First-principles data

r2SCAN with HSE06 band edges run on Rh2O3(II)-type Ga₂O₃, oxygen self-interstitial (Oᵢ) finished: charge-state transition level (2+/+) referenced to the VBM = 1.08 eV, charge-state transition level (2+/+) under the CBM = 3.22 eV, charge-state transition level (+/0) referenced to the VBM = 1.24 eV, charge-state transition level (+/0) under the CBM = 3.05 eV, charge-state transition level (0/2-) referenced to the VBM = 3.43 eV, charge-state transition level (0/2-) under the CBM = 0.86 eV
hybrid DFT (HSE06) run on Mg₅ZnO₆ [C2/m, No. 12], oxygen vacancy (V_O), 8j site at (0.25, 0.17, 0.25) (remark: further charges may be stable) finished: charge-state transition level (2+/+) referenced to the VBM = 2.46 eV, charge-state transition level (2+/+) under the CBM = 3.04 eV, charge-state transition level (+/0) referenced to the VBM = 3.14 eV, charge-state transition level (+/0) under the CBM = 2.36 eV
hybrid DFT (HSE06) run on Rb₂Te₃ [Pnma, No. 62], hydrogen interstitial defect (Hᵢ) (remark: further charges may be stable) finished: charge-state transition level (+/-) referenced to the VBM = 0.59 eV, charge-state transition level (+/-) under the CBM = 0.79 eV
hybrid DFT (HSE06) run on Sr2NF [Fd-3m], N on F's site (remark: further charges may be stable) finished: charge-state transition level (0/-) referenced to the VBM = 0.63 eV, charge-state transition level (0/-) under the CBM = 1.82 eV, charge-state transition level (-/2-) referenced to the VBM = 1.22 eV, charge-state transition level (-/2-) under the CBM = 1.23 eV